LuCuCd (P63/mmc, #194) was studied in r²SCAN, where its E_f equals -0.21 eV atom⁻¹.